First-principles data

Cu2ZnSi0.875Sn0.125S4 (Pmn2_1), substitutionally disordered alloy; HSE06; calculated band gap with spin-orbit coupling 2.29 eV; calculated gap bowing 1.81 eV
(0 1 0)-oriented NbFeGe surface (Amm2), terminated by a half-occupied layer of Fe, with Ge beneath; r2SCAN; work function 4.2 eV
CuGaTeSe (Cc), N on the Se site (N_{Se}); HSE06; transition level above valence band (0/-1) 0.04 eV; transition level below conduction band (0/-1) 1.32 eV
YPd5Al2 (I4/mmm), dilute Ni dopant; r2SCAN (remark: it replaces Pd); heat of solution at saturation 0.29 eV; change of volume -3.8 Å³ per solute atom